{"formula": "monoclinic GeSiN2O", "sg": "Cc, monoclinic", "xc": "GW (G₀W₀@PBE)", "calculated band-gap energy [eV]": 6.00}